First-principles data

DFT (r2SCAN) predicts that C trapped at a vacancy in W (Im-3m) (C next to 5 W) has a shortest C-W interatomic distance of 2.12 Å and an off-centre distance of carbon from the closest ideal tungsten site (vacated) of 1.32 Å.